Simulation summary

compound & symmetry & case & theory & remark & result \\
\hline
Cu8ZnBe15Ga8Te32 & P-4 & - & HSEsol & - & mean atomic volume 24.4 Å^3/atom \\
TiFeNi6 & P4/mmm & - & r2SCAN & - & maximum local magnetic moment 3.30 μ_B; magnetic polarization J 0.69 T; magnitude of the spin polarization at the Fermi level 69 %; ferromagnetic stabilization energy relative to the lowest competing magnetic order 109 meV per magnetic atom \\
BiPtS & P213 & - & r2SCAN & - & theoretical density 11.30 g/cc; energy above the convex hull of competing phases 57 meV per atom; E$_{coh}$ per atom 4.00 eV per atom; total density of states (TDOS) at E$_{F}$ 0.47 per eV per atom \\
monoclinic Cd$_{3}$O$_{2}$S & #9 & - & HSE06 & - & calculated E$_{g}$ (direct) 1.15 eV; calculated E$_{g}$ (with SOC) 1.15 eV; theoretical density 5.90 g/cc; energy above the convex hull of competing phases 52 meV per atom \\
rhombohedral HfBr & #166 & - & r2SCAN+D4 & - & magnetic moment 0.00 μB per atom \\
triclinic WSn$_{3}$Zn$_{4}$P$_{16}$O$_{48}$ & #1 & - & r2SCAN & - & mean atomic volume 13.7 Å^3/atom \\
Ti2CSe & P63/mmc & (0001) surface & r2SCAN & on (0001), next to Ti & E$_{a}$(H$_{2}$* dissociation, r2SCAN) 0.16 eV; TS energy for H$_{2}$ bond scission calculated with the r2SCAN meta-GGA -0.10 eV \\
CsCl-type PdY & - & - & r2SCAN & - & magnetic moment 0.00 μB per atom \\